Simulation summary

Q: What does transition-state theory on r2SCAN+rVV10 give for a single Nb adatom on bare NiSi(010), in the setting Pnma, whose b is the shortest axis (remark: this method missed its lab check on barriers; the adatom is only metastable, as it can enter the surface; probably depends on the cell's size; the thin slab distorts; the surface is metastable, as it has a lower form)?
A: The rate per path of hopping in the second easiest direction (25 °C) is 1e-30 s⁻¹, the rate per path of hopping in the second easiest direction (100 °C) is 4.3e-22 s⁻¹, the rate per path of hopping in the second easiest direction (250 °C) is 3e-12 s⁻¹ and the rate per path of hopping in the second easiest direction (400 °C) is 8.6e-07 s⁻¹.